r²SCAN gives antipolar o-Hf$_{0.5}$Zr$_{0.5}$O$_2$ (Pbca) with 18.8% Sb cation substitution compensated by 4.69% vacancies on the O sublattice (stress-free, one quasi-random Hf13Zr13Sb6O61 cell) (remark: not checked against measurements; the antipolar phase is strongly distorted) a minimum pseudocubic lattice parameter of 5.075 Å, a b$_{pc}$ (a$_{pc}$ ≤ b$_{pc}$ ≤ c$_{pc}$) of 5.143 Å and a max(a$_{pc}$, b$_{pc}$, c$_{pc}$) of 5.316 Å.
PBEsol + transition-state theory with r2SCAN vibrations gives interstitial Ca in CaSi (Cmcm) (remark: the same calculation in r2SCAN missed its lab check on diffusion in compounds) a log10 of the defect diffusion coefficient along the a axis in cm²/s at 300 °C of -8.7.
HSE06 + transition-state theory with r2SCAN prefactors gives hydrogen interstitial (H_i) in a-In-Ga-Zn-O with In:Ga:Zn = 10:1:1 (mean over samples) (remark: a learned potential made the glass; the activation energy is too high, to judge by measurements) a base-10 logarithm of the defect diffusivity in cm²/s at 100 °C, Fermi energy at the conduction band edge, with trapping at charge -1 of -20.3, a base-10 logarithm of the defect diffusivity in cm²/s at 200 °C, Fermi energy at the conduction band edge, with trapping at charge -1 of -16.2, a base-10 logarithm of the defect diffusivity in cm²/s at 300 °C, Fermi energy at the conduction band edge, with trapping at charge -1 of -13.5 and a base-10 logarithm of the defect diffusivity in cm²/s at 400 °C, Fermi energy at the conduction band edge, with trapping at charge -1 of -11.7.
r²SCAN gives an O atom (of a hydroxyl; neighbours Ga at 1.86 Å (which has 5 O), In at 2.14 Å (5 O); H at 0.982 Å; 0.98 Å from the defect) at interstitial H (charge -1; as a hydroxyl; nearest metals Ga at 2.3 Å, In at 2.8 Å, In at 2.9 Å, In at 3.2 Å and In at 3.3 Å) in amorphous InGaZnO4 (remark: not checked against measurements; a learned potential made the glass; it may ionize in a larger cell; metals trap two of the electrons, and in HSE06 such forms are almost never as stable as charge +1; without the cell's charged background, about 0.2 eV higher per unit of positive charge; with the core hole its sign may differ) an O 1s BE shift (initial state only) vs. mean O BE of the defect-free film of 0.50 eV and a ΔE$_B$(O 1s, initial state) with respect to the same site in the defect-free cell of 0.51 eV.
r2SCAN-D4//ωB97X-D3(BJ) gives the gas-phase ion-pair dissociation e⁻ + CF$_2$BrCF$_2$Br → CF$_2$BrCF$_2$⁺ + Br⁻ + e⁻ (parent molecule: 1,2-dibromotetrafluoroethane) (remark: not checked against measurements) a thermodynamic threshold energy at 0 K of 8.17 eV.
PBEsol on HSE06 geometries predicts that Cr on Si's site in 4H-SiC (P63mc) (4H polytype, charge -2, spin 2, on the quasi-cubic site of Si, about C3v symmetry, nucleus: C with 4 Si at 1.86 to 1.90 Å, 4.78 Å from the atom with the most spin, mean of 6 alike) has a ¹³C Fermi contact term a of 4.91 MHz, a dipolar ¹³C hyperfine coupling constant T (A∥ = a$_{iso}$ + 2T) of 0.39 MHz and a N↑ − N↓ in the atom's Voronoi cell of 0.013 electrons.
B2GP-PLYP-D3(BJ)//ωB97X-D3(BJ) predicts that the gas-phase dissociative ionization e⁻ + GeMe2I2 → GeMeI2 + CH3⁺ + 2 e⁻ (remark: not checked against measurements) has a thermodynamic threshold energy at 0 K of 12.92 eV.
scalar-relativistic r2SCAN gives a free pair of neutral chromium and tungsten atoms (lowest electronic state found, head-on collision, by centre-of-mass energy) (remark: not checked against measurements; lacks spin-orbit coupling, which matters here) an apsis of the collision at 1 eV of 1.595 Å, an apsis of the collision at 3 eV of 1.524 Å, an apsis of the collision at 10 eV of 1.398 Å, an apsis of the collision at 30 eV of 1.241 Å and an apsis of the collision at 100 eV of 1.034 Å.
ωB97M-V/C-PCM//B3LYP-D4 gives the attack of two HF molecules in water that cleaves the Si–Ge bond of SiH$_2$(GeH$_3$)-GeH$_3$ (a molecular model of SiGe) (3 further explicit waters, etchant at 1 mol/L, its parts already together, direct path with no adduct) (remark: this method missed its lab check; ωB97M-V's barriers for Ge and SiGe are far above those from measured etch rates) a Gibbs free energy barrier at 25 °C (largest rise from the reactants or any preceding minimum) of 121.9 kJ mol⁻¹ and a log10 of the pseudo-first-order Eyring rate constant per bond in s⁻¹ at 25 °C and 1 mol/L preassociated etchant of -8.6.
PBEsol on rescaled r2SCAN geometries gives a suspended (110)-oriented film, 2.34 nm in thickness, of Ta (No. 229) (10 atomic layers, 300 K, current along [001]) (remark: not checked against measurements) a conductance per unit width in the ballistic limit of 51.5 G₀/nm, a ballistic conductance per unit cross-sectional area of 1.72 ×10¹⁵ S/m², a ballistic conductance per area normalized to the bulk value of 0.929 and a conductivity relative to bulk at the same constant relaxation time of 0.828.
scalar-relativistic r2SCAN gives a free pair of neutral tellurium and osmium atoms (lowest electronic state found, classical scattering by the repulsive part of the potential, by centre-of-mass energy) (remark: not checked against measurements) a transport cross-section σ$_{tr}$ at E = 100 eV of 5.69 Å², a transport cross-section σ$_{tr}$ at E = 300 eV of 3.75 Å², a transport cross-section σ$_{tr}$ at E = 1000 eV of 2.16 Å² and a transport cross-section σ$_{tr}$ at E = 3000 eV of 1.22 Å².
HSE06 on r2SCAN+rVV10 geometries gives an 8-layer stack of WS2 in AbA BcB CaC AbA BcB CaC AbA BcB stacking (sites lettered from the bottom, anions in capitals) (remark: not checked against measurements) a theoretical VBM–CBM gap of 1.46 eV.
r2SCAN+rVV10 predicts that w-Al$_{0.67}$Sc$_{0.33}$N:B with B at 8.33% of cation sites ((0001) film at -1% biaxial strain, one quasi-random Al28Sc16B4N48 cell) (remark: this method missed its lab check) has a thickness-mode electromechanical coupling coefficient kt² of 9.6 %.
PBEsol predicts that Pca2₁ Hf$_{0.5}$Zr$_{0.5}$O$_2$ with 3.12% Ba on cation sites, compensated by vacancies on 1.56% of O sites ((001) film at -3% biaxial strain, one quasi-random Zr16Hf15BaO63 cell) (remark: not checked against measurements) has an a of 5.104 Å, a unit-cell dimension along the b axis of 4.886 Å and a unit-cell edge c of 5.192 Å.
r2SCAN+rVV10//rev-vdW-DF2 predicts that the dissociation of adsorbed Mo(NH$_2$)Br$_4$ into adsorbed Mo(NH$_2$)Br$_3$ and Br on Mo/N-terminated β-Mo$_2$N(001) (remark: the same calculation in rev-vdW-DF2 missed its lab check; may include the slab's own magnetism) has an E$_{TS}$ − E$_{IS}$, with the adsorbed reactant as initial state of 0.11 eV.
PBE0-D3(BJ)//ωB97X-D3(BJ) predicts that gaseous CF3O (name: trifluoromethoxy radical) (remark: not checked against measurements) has a vertical ionisation energy (VIE) of 13.58 eV, a vertical electron affinity EA_v of 3.36 eV and a VDE (anion) of 5.31 eV.